Calculations on HfTiF6 (R-3m) with r2SCAN+U (remark: without LO-TO splitting) yield a top optical phonon of 638 cm⁻¹.